First-principles data

| crystal | space group | method | in-plane birefringence Δn |
|---|---|---|---|
| silver(I) tricyanomethanide | Ima2, no. 46 | derived from perturbation theory for the dielectric response (r2SCAN) | 0.078 |
| PdBrF | P2/c, no. 13 | derived from perturbation theory for the dielectric response (r2SCAN) | 0.652 |